{"formula": "CH* → C* + H* on Mo(111)", "xc": "rev-vdW-DF2", "remark": "not checked against measurements", "reaction energy with each species adsorbed separately [eV]": 0.03}
{"formula": "interstitial Rh in amorphous SiO2", "case": "charge 0, mean over cells", "xc": "DFT-r2SCAN", "remark": "a learned potential made the glass", "Bader atomic charge of Rh at the migration starting point [e]": 0.01, "net spin moment at the start of migration [Bohr magnetons]": 1, "distance between Rh and the closest neighboring atom in the initial configuration for migration [Å]": 2.03, "host strain energy at the start of the migration path [eV]": 3.91}
{"formula": "aqueous cleavage of the Si-O bond of SiH-O at a corner of the cage Si4O6, whose other corners bear H (a cluster model of hydrogen silsesquioxane) by H3PO4", "case": "3 further explicit waters, etchant at 1 mol/L, associative path", "xc": "LC-ωPBE-D3(BJ)/SMD//B3LYP-D4", "remark": "this method missed its lab check; the change with temperature is unreliable", "common logarithm of the transition-state theory (TST) rate per bond per second in 1 molar etchant at 80 °C": 5.5, "common logarithm of the transition-state theory (TST) rate per bond per second in 1 molar etchant at 160 °C": 4.9}
{"formula": "zinc monoxide", "case": "In_Zn, in the growth that favours it most, with chemical potentials relative to the elements of -0.02 eV for In and -0.21 eV for Zn", "xc": "r2SCAN with HSE06 band edges", "remark": "not checked against measurements", "formation energy at the VBM for charge state +1 [eV]": -2.00, "ΔHf (EF = E_VBM + Eg/2) [eV]": -0.73}
{"formula": "amorphous InGaZnO4 (cooled at 3 K/ps)", "case": "O atom (bonded to 1 In and 3 Zn; 2.80 Å from the defect) at an O vacancy holding one H (charge +1; as H on metal; the missing O was bonded to 1 In, 1 Ga and 1 Zn; nearest metals In at 1.7 Å, Ga at 2.1 Å, Zn at 2.2 Å, Zn at 2.8 Å and Ga at 3.0 Å)", "xc": "DFT-r2SCAN", "remark": "such values missed their lab check; a learned potential made the glass", "¹⁷O quadrupole coupling constant (C_Q) [MHz]": -2.95, "asymmetry parameter η of the electric field gradient tensor": 0.50}
{"formula": "clean (110)-oriented RuAl surface", "case": "F atom (bonded to Si, and to Ru of the surface) of intact adsorbed SiF4, coverage 1.00 per nm²", "xc": "PBEsol ΔSCF on r2SCAN+rVV10 geometries", "remark": "not checked against measurements; partly dissociated, with a bond stretched by over 18%; at best metastable, as a reacted form is lower", "F 1s core-level shift (CLS) from F bound to Si in gas-phase SiF4 after conversion to the vacuum scale by adding the adsorbate-free surface's work function [eV]": -4.39}
{"formula": "3C-SiC", "sg": "F-43m", "case": "vacancy of C next to a vacancy of Si, 3C polytype, charge +1, spin 3/2, about C3v symmetry, nucleus: C with 4 Si at 1.88 to 1.89 Å, 2.92 Å from the atom with the most spin, mean of 6 alike", "xc": "r2SCAN on HSE06 geometries", "remark": "a state with opposed spins is lower; not HSE06's ground state", "local spin population from Voronoi analysis [electrons]": 0.044}
{"formula": "gaseous Hf(EtCp)(NMe2)3", "case": "name: tris(dimethylamido)(ethylcyclopentadienyl)hafnium", "xc": "binary-encounter-Bethe (BEB) theory on Hartree-Fock orbitals with an ωB97M-V threshold", "remark": "not checked against measurements; Hartree-Fock's electronic state may differ from DFT's", "maximum total electron-impact ionization cross section [Å²]": 43.3, "position of the maximum in the electron ionisation cross-section [eV]": 75}
{"formula": "F in place of one Si atom 4.5 Å below the Si-terminated hexagonal MoSi2(10-11) surface", "case": "F relaxes off the site", "xc": "rev-vdW-DF2", "Δz of F from the topmost clean-surface atoms (positive outward) [Å]": -3.63, "off-center displacement of F [Å]": 1.05, "shortest F–Si distance [Å]": 1.88, "shortest F–Mo distance [Å]": 2.23, "Bader charge on F [e]": -0.88, "maximum relaxation distance of any host atom [Å]": 0.38}
{"formula": "the aqueous cleavage of the Si-O bond of Si(CH(CH3)2)(OH)2-OSiH3 (a cluster model of a low-k film or a silane's monolayer) by water (helped by H3PO4)", "case": "3 further explicit waters, etchant at 1 mol/L, associative path", "xc": "r2SCAN-D4/SMD//B3LYP-D4", "remark": "this method missed its lab check", "Gibbs free energy barrier at 25 °C (largest rise from the reactants or any preceding minimum) [kJ/mol]": 92.4, "common logarithm of the transition-state theory (TST) rate per bond per second in 1 molar etchant at 25 °C": -3.4}
{"formula": "step in which surface-bound Al(CH3CH(CH2)CH3)3 and Ti(CH3)Cl3 react to leave Al(CH3CH(CH2)CH3)3Cl and Ti(CH3)Cl2 bound to the aluminum-terminated (110) face of gamma-TiAl", "xc": "rev-vdW-DF2", "remark": "the saddle is only one stage's, and another may be higher; DFT didn't follow the whole path", "Ti–Cl distance in the transition state, breaking bond [Å]": 3.91, "length of the forming Al-Cl bond in the transition state [Å]": 2.49, "transition-state imaginary-mode wavenumber with immobile slab atoms, sign dropped [1/cm]": 18, "total net Bader charge of the adsorbed species in the TS geometry [e]": -1.90, "zero-point energy contribution to the forward activation barrier [eV]": -0.06}
{"formula": "N adatom on Ir(111) already carrying 7.8 NH species/nm²", "case": "1.03 nm² cell", "xc": "optB88-vdW//rev-vdW-DF2", "remark": "the same calculation in rev-vdW-DF2 missed its lab check on clean surfaces", "formation energy with NH3(g) and H2(g) as reference states [eV]": 1.46, "ΔΔE_ads vs. clean surface (positive = weaker binding) [eV]": 0.94}
{"formula": "5-layer stack of WSe2 in AbA CaC AbA BaB AcA stacking", "case": "sites lettered from the bottom, anions in capitals", "xc": "r2SCAN+rVV10", "remark": "not checked against measurements", "zone-center VBM energy with the top-side vacuum level set to zero [eV]": -5.121, "wavefunction weight on layer 1 from the bottom at the valence band edge Ev [%]": 3, "wavefunction weight on layer 2 from the bottom at the valence band edge Ev [%]": 17, "wavefunction weight on layer 3 from the bottom at the valence band edge Ev [%]": 36, "wavefunction weight on layer 4 from the bottom at the valence band edge Ev [%]": 34, "wavefunction weight on layer 5 from the bottom at the valence band edge Ev [%]": 10}
{"formula": "Si(CH3)3(N(C(CH3)(NCH(CH3)2))(CH(CH3)2)) adsorbed on Cu(111)", "xc": "optB88-vdW//rev-vdW-DF2", "remark": "the same calculation in rev-vdW-DF2 missed its lab check", "E_ads (negative if bound) [eV]": -1.10, "formation energy relative to CH4(g), NH3(g), SiH4(g) and H2(g) [eV]": 6.00}
{"formula": "orthorhombic TiPtSi", "sg": "Pnma", "case": "r2SCAN structure, axes b < a < c", "xc": "DFT-PBEsol", "mean Fermi velocity vF [×10⁵ m/s]": 2.26}
{"formula": "amorphous ZrSiO4", "case": "reaction Si-O + H2O → Si-OH + H-O of one molecule with one Si-O bond, at one 1.62 Å bond picked for a low product, with the attacked Si bonded to 4 O, and the leaving O to 1 Si and 2 Zr at angles of 90° and 171° to the bond", "xc": "r2SCAN+rVV10", "remark": "a learned potential made the glass; other bonds change too", "ΔZPE of the pre-reaction complex (vs. free molecule + bare glass) [eV]": 0.13}
{"formula": "AlI4 adsorbed on θ-CuAl2(001) with Al termination", "xc": "rev-vdW-DF2", "remark": "this method missed its lab check; an adsorbate has partly split; some starts fell apart, so it may be short-lived", "E_form (ref. Al(s), HI(g), H2(g)) [eV]": -6.58}
{"formula": "Si substituting for Co at the asymmetric 61.9° grain boundary (1 -5 5)/(-7 -1 1) (Σ17) in fluorite CoSi2", "case": "lowest arrangement found, 1.98 antisite atoms per nm²", "xc": "PBEsol + Landauer transport", "remark": "the same calculation in r2SCAN missed its lab check on pure metals' clean boundaries; a lower structure may exist; may not be converged", "resistance–area product (RA) [fΩ m²]": 1.58, "mean reflection coefficient for electrons arriving from the (1 -5 5) grain [%]": 56.2, "mean reflection coefficient for electrons arriving from the (-7 -1 1) grain [%]": 55.9, "Landauer conductance per unit area [×10¹⁵ S/m²]": 0.3534}
{"formula": "the reaction Ni(Me-amd)2(g) → Ni(s) + 2 CH3NC(CH3)NCH2(g) + H2(g)", "case": "Me-amd: N,N'-dimethylacetamidinate", "xc": "optB88-vdW//rev-vdW-DF2", "remark": "this method missed its lab check, putting depositions too far uphill", "reaction energy (electronic) [eV]": 1.84, "ΔrG at 200 °C, pi = 1 bar for every gas [eV]": 0.13, "ΔrG at 300 °C, pi = 1 bar for every gas [eV]": -0.17, "ΔrG at 400 °C, pi = 1 bar for every gas [eV]": -0.46}
{"formula": "gas-phase reaction SiCl(CH3)3 → Si(CH2)(CH3)2 + HCl", "xc": "transition-state theory on r2SCAN-D4//PBE0-D3(BJ) with Lindemann falloff", "remark": "the same calculation in ωB97M-V missed its lab check on main-group rates; the saddle lies below the separated products", "log₁₀ of the unimolecular rate constant k_uni (s⁻¹) at 300 °C in 100 Pa of N2": -12.8}
{"formula": "[AsO2(HO2)2]⁻ in aqueous solution", "case": "distorted tetrahedral, singlet, ligand bound by 2 O, protonated at O ×2; ligand, in any protonation state: peroxide", "xc": "ωB97M-V/SMD//B3LYP-D4 with no outer waters", "WBI between As and the ligand's donor O": 0.62, "WBI for the terminal As–oxo bond": 1.16}
{"formula": "elementary step H2(ads) + F(ads) → HF(ads) + H(ads) on Ru(0001)", "xc": "r2SCAN+rVV10//rev-vdW-DF2", "remark": "not checked against measurements", "reaction energy with each species adsorbed separately [eV]": 0.18}
{"formula": "antiparallel bilayer of ZrSe2 on GaSe sliding from AbbA BaC to AbbA CbA stacking", "case": "sites lettered from the bottom, anions in capitals, strained to a common lattice", "xc": "DFT (LDA)", "remark": "not checked against measurements", "peak interlayer shear stress (out of AbbA CbA stacking) [MPa]": 579}
{"formula": "silanol-terminated SiO2 (α-cristobalite, (101) face) with 4.9 single ≡Si–OH sites per nm²", "case": "C atom (in C12H31AlN3; bonded to 3 H and C; 1.8 Å above the adsorbate-free surface's top heavy atom; one of 3 alike) of reacted Al(NEt2)3 (turned into C12H31AlN3 (with H from the slab, on O)), coverage 0.61 per nm²", "xc": "PBEsol ΔSCF on r2SCAN+rVV10 geometries", "remark": "not checked against measurements; other products may be lower", "core-level C 1s binding-energy shift (relative to C bonded to 3 H and C in gaseous Al(NEt2)3) [eV]": 0.40}
{"formula": "SiO2 on Si(111) (model 2)", "case": "Si atom (bonded to 3 O at 1.62 to 1.64 Å and 1 Si at 2.31 Å; 1.3 Å into the amorphous SiO2 from the interface) in a stack", "xc": "DFT-HSE06", "remark": "one small model of the interface", "q_IAO(Si) in the ground state [e]": 1.47}
{"formula": "the gas-phase reaction Ge(tBu)Cl3 → GeHCl3 + Me2C=CH2", "xc": "transition-state theory on ωB97M-V//PBE0-D3(BJ)", "remark": "not checked against measurements", "log10 of the HPL rate constant k∞ in s⁻¹ at 200 °C": -26.8, "log10 of the HPL rate constant k∞ in s⁻¹ at 300 °C": -19.8, "log10 of the HPL rate constant k∞ in s⁻¹ at 400 °C": -14.8}
{"formula": "atomic O adsorbed on bare NiSi(010), in the setting Pnma, whose b is the shortest axis", "case": "coverage 0.89 per nm²", "xc": "vdW-DF2", "remark": "may include a relaxation of the slab itself; the thin slab distorts; the surface is metastable, as it has a lower form; a bond of the surface opens", "shortest O-Si bond length between adsorbate and surface [Å]": 1.72}
{"formula": "gaseous Ga(OH2)⁺", "case": "singlet, cation of: aquagallium", "xc": "ωB97X-D3(BJ)", "stockholder (Hirshfeld) charge on Ga [e]": 0.73, "Hirshfeld charge on the aqua ligand [e]": 0.27}
{"formula": "monoclinic hafnium zirconate", "sg": "Pc", "case": "Al_Zr–V_O, polar orthorhombic phase, Hf and Zr in alternate (001) planes, charge +2, spin 1/2, on the O site with 2 Hf and 2 Zr at a mean 2.19 Å, about C1 symmetry, nucleus: Hf with 7 O at 2.02 to 2.34 Å, 2.34 Å from the atom with the most spin", "xc": "PBEsol on HSE06 geometries", "local spin population from Voronoi analysis [electrons]": -0.005}
{"formula": "(20-21)[1-210] STGB in hcp Ti", "xc": "DFT-r2SCAN", "remark": "r2SCAN puts another bulk phase lower", "site-to-nucleus distance of the largest interstitial site [Å]": 2.05}
{"formula": "m-hafnium dioxide", "case": "Ni_Hf, net spin 2 μB at charge 0 and 1 μB at charge -1", "xc": "DD-r2SCAN", "remark": "the spin is unsure; a lower electronic state was found; the host also self-traps holes; such values missed their lab check", "Eem for hole capture at q = -1 (vertical, if radiative) [eV]": 0.21, "vertical optical transition energy for hole ionization at q = 0 [eV]": 2.92}
{"formula": "gas-phase reaction SbH2(OtBu) → SbH + tBuOH", "xc": "transition-state theory on PBE0-D3(BJ)", "remark": "not checked against measurements; the products need a change of spin", "log10 of the HPL rate constant k∞ in s⁻¹ at 200 °C": -7.2, "log10 of the HPL rate constant k∞ in s⁻¹ at 300 °C": -3.6, "log10 of the HPL rate constant k∞ in s⁻¹ at 400 °C": -1.1}